Computed values

compound	system	method	remark	Zn 2p core-level shift (CLS) from the mean Zn binding energy in the pristine film [eV]
amorphous InGaZnO4	Zn atom (neighbours O at 1.90, 1.91 and 1.98 Å; H at 1.70 Å; nearest metal Ga at 2.94 Å; 1.7 Å from the defect) at an O vacancy holding one H (charge -1; as H on metal; the missing O was bonded to 1 In, 1 Ga and 1 Zn; nearest metals Zn at 2.0 Å, In at 2.1 Å, Ga at 2.2 Å, Ga at 2.6 Å and Ga at 2.9 Å)	HSE06 ΔSCF on r2SCAN geometries	not checked against measurements; a learned potential made the glass; it may ionize in a larger cell; metals trap two of the electrons, and in HSE06 such forms are almost never as stable as charge +1; without the cell's charged background, about 0.2 eV higher per unit of positive charge	-0.17